DFT results

Crystal  System  Functional  Remark  ¹¹⁵In quadrupolar coupling constant C_Q [MHz]
a-InGaZnO4 obtained at a quenching rate of 270 K ps⁻¹  In atom (bonded to 6 O; 3.86 Å from the defect) at an O vacancy (charge 0; the missing O was bonded to 1 In, 1 Ga and 2 Zn; nearest metals Ga at 1.5 Å, Zn at 1.8 Å, In at 2.3 Å, Zn at 2.6 Å and Ga at 3.4 Å)  LAK on r2SCAN geometries  such values missed their lab check, which had only other elements; a learned potential made the glass; the structure isn't a minimum in HSE06; includes a lasting rearrangement of the glass  138